DFT results

At the HSE06 hybrid DFT level, a Se atom occupying an O lattice site (SeO) in monoclinic HfO2 (on the 4e site with 3 Hf + 1 O neighbours at a mean 2.19 Å) shows a distance from the Se atom to its nearest neighbour, Hf (charge 0) of 2.45 Å, a displacement of the Se atom from the lattice site (charge 0) of 0.86 Å, a distance from the Se atom to its nearest neighbour, Hf (charge -2) of 2.42 Å and a displacement of the Se atom from the lattice site (charge -2) of 1.21 Å.